DFT results

tetragonal La2Ni4P3 (I-4m2), (100) surface plane, 3.9 Å film; HSE06 (remark: doubtful: it includes the strain energy of another functional's geometry); γ_surf 1.55 J/m²